First-principles data

* Si0.75Ge0.25(001) channel strained to Si with HfO2/SiO2 as gate dielectric, Si atom (bonded to 3 Si at 2.36 to 2.39 Å and 1 Ge at 2.48 Å; 3.7 Å from the defect's centre; 7.4 Å into the Si0.75Ge0.25 from the Si0.75Ge0.25/SiO2 interface at the channel's upper face) at a Si vacancy (charge -1; spin moment 1 μB; 7.3 Å into the Si0.75Ge0.25 from the Si0.75Ge0.25/SiO2 interface at the channel's upper face) in a stack: PBEsol ΔSCF on HSE06 geometries (remark: atoms' shifts narrowly missed their lab check; one small model of the interface; the alloy is an ordered stand-in; the mean of any spin-split line; the frozen core made Si's shifts 12% too large in test molecules) Si 2p core-level shift relative to the same atom in the defect-free structure -0.34 eV
* Si3N4/GaN stack with interfaces on the polar GaN faces, Si atom (bonded to 4 N at 1.72 to 1.94 Å; 0.0 Å from the defect's centre; 0.6 Å into the amorphous Si3N4 from the interface at the N face (000-1) of GaN) at a Si dangling bond (backed by three N) (charge +1; 0.6 Å into the amorphous Si3N4 from the interface at the N face (000-1) of GaN) in a stack: r2SCAN ΔSCF on HSE06 geometries (remark: atoms' shifts narrowly missed their lab check; one small model of the interface; the frozen core made Si's shifts 12% too large in test molecules) silicon 2p binding energy minus its average over the interior of the amorphous Si3N4 lacking the defect 0.73 eV
* SiO2 on the polar faces of 4H-SiC, Si atom (bonded to 3 C at 1.86 to 1.97 Å; 1.9 Å from the defect's centre; 6.4 Å into the 4H-SiC from the interface at the C face (000-1) of 4H-SiC) at a C vacancy (charge 0; 6.4 Å into the 4H-SiC from the interface at the Si face (0001) of 4H-SiC) in a stack: r2SCAN ΔSCF on HSE06 geometries (remark: atoms' shifts narrowly missed their lab check; one small model of the interface; the frozen core made Si's shifts 12% too large in test molecules) Si 2p core-level shift relative to the same atom in the defect-free structure -0.50 eV
* SiO2 on Si(001) (model 2), Si atom (bonded to 2 O at 1.61 to 1.62 Å, 1 Cl at 2.04 Å and 1 Si at 2.36 Å; bonded to the added Cl; 0.8 Å into the Si from the interface) at a regular Si-Si bond with added Cl (charge 0; spin moment 1 μB; 1.0 Å into the Si from the interface) in a stack: PBEsol ΔSCF on HSE06 geometries (remark: atoms' shifts narrowly missed their lab check; one small model of the interface; the mean of any spin-split line; the named bond stays whole, and another breaks; the frozen core made Si's shifts 12% too large in test molecules) Si 2p binding energy minus its mean over interior atoms of the silicon without the defect 2.19 eV
* pseudomorphic Si0.5Ge0.5 on Si(001), Si atom (bonded to 2 Si at 2.33 to 2.35 Å and 2 Ge at 2.39 to 2.42 Å; 3.9 Å from the defect's centre; 4.8 Å into the Si0.5Ge0.5 from the interface) at a Si vacancy (charge 0; 7.7 Å into the Si0.5Ge0.5 from the interface) in a stack: PBEsol ΔSCF on HSE06 geometries (remark: atoms' shifts narrowly missed their lab check; one small model of the interface; the frozen core made Si's shifts 12% too large in test molecules) Si 2p core-level shift relative to the mean binding energy inside defect-free Si0.5Ge0.5 -0.17 eV, Si 2p binding energy shift due to initial-state effects, relative to the line averaged over the Si0.5Ge0.5 interior before the defect is introduced -0.09 eV, total Si 2p BE shift minus its initial-state part (ref. mean line inside defect-free Si0.5Ge0.5) -0.08 eV